Simulation summary

With DFT (LDA), we obtain for polar orthorhombic (Pca21) Hf0.5Zr0.5O2 with Ga on 6.25% of the cation sites and P on 6.25% of the cation sites (stress-free, one quasi-random Hf14Zr14Ga2P2O64 cell, single domain, axis 1 the long one and 3 along the polarization as counted from fluorite) (remark: not checked against measurements) an elastic stiffness constant C11 of 329 GPa, an elastic stiffness constant C22 of 336 GPa, an elastic stiffness constant C33 of 343 GPa, an elastic stiffness constant C23 of 137 GPa, an elastic stiffness constant C13 of 124 GPa and an elastic stiffness constant C12 of 133 GPa. Calculations on the Ge_Y-Zr_Y associate in cubic Y2O3 in Ia-3 (charge +1, spin 1/2, on the Y site with 6 O at a mean 2.28 Å and the Y site with 6 O at a mean 2.28 Å, about C1 symmetry, nucleus: Zr with 6 O at 2.00 to 2.21 Å, part of the defect, 3.87 Å from the atom with the most spin) with r2SCAN on HSE06 geometries (remark: this charge is never the stable one; the isotropic part is numerically unsure by about 3 MHz; the isotropic part lacks core polarization; in a test radical the isotropic part was over 25% off the all-electron value) yield an isotropic hyperfine parameter a for zirconium-91 of 1.46 MHz.